rVV10 gives a neutral missing Te atom (site 3 of 3) in In8Te3Se4S (P3m1) (48-atom cell, from the pure elements) a formation energy of 1.5 eV.

DFT (PBEsol) gives a neutral missing Ba atom in Ba2AuN2 (P-1) (30-atom cell, from the pure elements) a formation energy of 2.7 eV.